First-principles data

When gaseous BPh3 is calculated with PBE0-D3(BJ), the B-C distance (centre to ligand) is 1.558 Å, the intrinsic atomic orbital charge on the central B is 0.25 e and the Bader charge on the central B is 2.01 e. We ran DD-RSH-CAM on Hf substituting for Ba (HfBa) in tetragonal perovskite BaTiO₃ (remark: the perfect host is probably unstable at 0 K; a further charge may be stable) and found that its highest stable charge is 2 e and its lowest stable charge is 0.00 e.